Simulation summary

clean (100)-oriented TiN surface, surface Ti atom (bonded to 5 N, and to Br of the adsorbate; 0.1 Å above the adsorbate-free surface's top heavy atom; one of 2 alike) beside reacted Br2 (split into 2 × Br (on Ti)), coverage 0.86 per nm²; r²SCAN+rVV10 (remark: other products may be lower); length of the shortest titanium–nitrogen bond: 2.13 Å; longest Ti–N bond: 2.18 Å; Ti–Br(ads) bond length: 2.50 Å